Computed values

We ran r2SCAN on r2SCAN+rVV10 geometries on a C atom (bonded to 2 H and 2 C; one of 2 alike) of intact adsorbed tricarbonyl(1,3-cyclohexadiene)ruthenium on clean Co(0001) (coverage 1.19 per nm²) and found that its Bader charge of C (ground state) is 0.03 e.

We ran harmonic transition-state theory on optB88-vdW//rev-vdW-DF2 on the reaction Co(acac)3* → Co(CH3C(O)CHC(CH2)O)(acac)2* + H* on Co/Si-terminated CoSi(100) precovered with 1.3 acac per nm² (1.56 nm² cell, acac: acetylacetonate) (remark: the same calculation in rev-vdW-DF2 missed its lab check on clean surfaces' barriers; may be too fast, as any rise to the separated fragments isn't counted) and found that its log10 of the forward rate constant in s⁻¹ (200 °C) is 1.8, its log10 of the forward rate constant in s⁻¹ (300 °C) is 3.0 and its log10 of the forward rate constant in s⁻¹ (400 °C) is 3.9.

We ran r2SCAN+rVV10 on the Co interstitial in stibnite antimony trisulfide (Pnma) (remark: this charge state isn't settled) and found that its distance from the Co atom to its nearest neighbour, S (charge +3) is 2.36 Å.

When a Hf atom (bonded to 6 O at 1.96 to 2.23 Å; 4.9 Å from the defect's centre; 2.9 Å into the amorphous HfO2 from the interface) at interstitial H (charge +1; 1.7 Å into the amorphous HfO2 from the interface) in a stack of 1L WSe2 covered by amorphous HfO2 is calculated with HSE06 ΔSCF on HSE06+D3(BJ) geometries (remark: atoms' shifts narrowly missed their lab check; one small model of the interface; includes a wider rearrangement of the stack; the frozen core made Hf's shifts 21% too large in test molecules), the core-level Hf 4f binding-energy shift (relative to the mean line inside the amorphous HfO2 without the defect) is 0.25 eV.